Simulation summary

formula; symmetry; functional; logarithmic volume derivative of the magnetic moment; B [GPa]
AlCoRhY2; Imm2, No. 44; r2SCAN; 5.68; 91.0
BiFeOTe2; P1, No. 1; r2SCAN; 0.26; 24.9
In2Te2Y5; Cmce, No. 64; r²SCAN+rVV10; 0.15; 63.7
MnO3V-II; -; r²SCAN+U; 0.23; 196
Fe3Ga; Pm-3n; r2SCAN; 0.59; 155
Ag4La5Sc4; I4/m, No. 87; r2SCAN; 2.08; 48.8
Ir2NiRh; Pmm2, No. 25; r2SCAN; 12.1; 301
CoPd3Zn4; P4/mmm, No. 123; r2SCAN; 0.57; 153